Simulation summary

r²SCAN on r²SCAN+rVV10 geometries run on fluorinated wurtzite ZnO(10-10) (F coverage 11.9 nm⁻²), Cl atom (bonded to Hf, and to 2 Zn of the surface) of intact adsorbed HfCl4, at a coverage of 0.75/nm² (remark: the surface is metastable, as it has a lower form; at best metastable, as a reacted form is lower; a bond of the surface opens) finished: Bader effective charge of chlorine in the ground state = -0.62 e, atoms-in-molecules (AIM) charge on Cl with the core vacancy present and its charge counted = 0.04 e, Bader electron gain ΔN of the adsorbate in response to core ionization (overestimates the transferred charge) = 0.26
DFT-PBEsol run on wurtzite AlN doped with Mg on 6.25% of cation sites and charge-compensated by vacancies on 2.08% of the N sites, 0 GPa, one Al45Mg3N47 quasirandom supercell, spatially uniform +P to −P switching through P6_3/mmc finished: Ps = ΔP/2 along the c axis = 126.3 μC cm⁻²
harmonic transition-state theory on r²SCAN+rVV10//rev-vdW-DF2 run on reaction ScCp3* → ScCp2* + (Cp)* on Al/Sc-terminated Al3Sc(111) precovered with 6.9 CH3 per nm², simulation cell of 2.03 nm² in the surface plane (remark: the same calculation in rev-vdW-DF2 missed its lab check on clean surfaces' barriers; the surface itself rearranges; the layer rearranges into a higher form than its reference, and a lower one may exist; any barrier to entering the layer is left out; only an estimate, as no saddle converged; may be too fast, as any rise to the separated fragments isn't counted) finished: log10 of the reactive sticking probability at 300 °C, assuming no blocking by the layer = -8.4
DFT-r2SCAN run on amorphous InGaZnO_x (In/Ga/Zn molar ratio 2/1/3), In atom (bonded to 6 O; 3.77 Å from the defect) at an O vacancy holding one H (charge +1; as H on metal; the missing O was bonded to 4 In; nearest metals In at 2.1 Å, In at 2.2 Å, In at 2.4 Å, In at 2.7 Å and Zn at 3.0 Å) (remark: not checked against measurements; a learned potential made the glass; without the cell's charged background, about 0.2 eV higher per unit of positive charge; with the core hole its sign may differ) finished: initial-state indium 1s core-electron binding energy minus its mean value in the film without defects = -0.05 eV, initial-state indium 1s core-electron binding energy minus that of the same atom without the defect = 0.04 eV
RPBE on rescaled r²SCAN geometries run on trigonal W2C (space group P-31m), V_W–F complex, F coordinated by 3 W and 1 C (remark: not checked against measurements) finished: Eb of interstitial F to the vacancy (no ZPE, Eb > 0 for attraction) = 1.97 eV, F–vacancy binding energy (relative to interstitial F, positive for attraction, with r2SCAN ZPE correction) = 1.95 eV
RPBE-D3//r²SCAN+rVV10 run on EtOH adsorbed on α-quartz SiO2(0001) with 9.7 F per nm², not dissociated, surface concentration 0.70E14 cm-2 (remark: not checked against measurements) finished: adsorbate binding energy Eb (more negative = stronger binding) = -0.26 eV
B3LYP-D4/C-PCM run on second intermediate in the aqueous cleavage of the Si-H bond of Si(SiH3)2F-H (a cluster model of silicon) by NH2O⁻, 3 further explicit waters, etchant at 1 mol/L, associative path; at this point: adduct finished: Si–H distance to the leaving group = 1.532 Å
DFT-HSE06 run on polar o-phase Hf0.5Zr0.5O2 (Pca2_1) doped with Mg on 3.12% of cation sites, with 1.56% of the O sites vacant for charge compensation and a further 1.56% vacant uncompensated, zero stress, one Zr16Hf15MgO62 special quasirandom structure (SQS) (remark: not checked against measurements) finished: orientationally averaged static dielectric constant, clamped cell = 23.7, direction-averaged optical permittivity = 4.65, εa at fixed strain (static, long axis) = 20.2, static dielectric tensor component ε22 at constant strain = 25.1, static relative permittivity εr along the polar c-axis at constant strain = 25.7
RPBE-D3(0) on r²SCAN+rVV10 geometries run on one N2 molecule on free-standing monolayer 1H-MoS2 with two S vacancies, one in each face at the closest possible separation (remark: r2SCAN+rVV10 missed its lab check on the few such cases measured; the gas bonds to the opening on its way, and may stay there; the molecule can also react with the sheet; partly strain, at r2SCAN+rVV10's lattice constant) finished: saddle-point energy for passage through the sheet, referenced to the gas phase = 0.85 eV, activation barrier Ea for the physisorbed species to penetrate the sheet = 1.00 eV
RPBE//r²SCAN+rVV10 run on H-terminated Ge(111) (one H per surface Ge atom), etch step (*Ge)GeH3 + *Ge-H → *Ge + *Ge + GeH4(g) (GeH4 leaving, with a neighbour's H; once the site has reacted with 2 H2), periodic slab with a lateral area of 1.25 nm² (remark: r2SCAN+rVV10 missed its lab check on barriers) finished: ΔE‡ = 0.88 eV
harmonic transition-state theory on r²SCAN+rVV10//rev-vdW-DF2 run on dissociation of adsorbed SiH3Cl into adsorbed SiH2Cl and H on O-covered, Si-terminated tetragonal WSi2(112) (12.9 O nm⁻²), simulation cell of 1.24 nm² in the surface plane (remark: the same calculation in rev-vdW-DF2 missed its lab check on clean surfaces' barriers; the surface itself rearranges; it may split as it lands; may include a further rebuilding of the surface) finished: decadic logarithm of the forward rate coefficient in s⁻¹ at 200 °C = 0.1, decadic logarithm of the forward rate coefficient in s⁻¹ at 300 °C = 2.2, decadic logarithm of the forward rate coefficient in s⁻¹ at 400 °C = 3.7
LAK on r²SCAN geometries run on amorphous gallium zinc oxide with an atomic Ga:Zn ratio of 1:2, Zn atom (bonded to 5 O; to 4 O without the defect; 2.61 Å from the defect) at interstitial H (charge +1; as a hydroxyl; nearest metals Ga at 2.4 Å, Zn at 2.5 Å, Zn at 2.6 Å, Zn at 2.8 Å and Ga at 2.9 Å) (remark: such values missed their lab check; a learned potential made the glass; includes a lasting rearrangement of the glass; the sign means little, as η is near 1) finished: QCC C_Q for Zn-67 = 21.3 MHz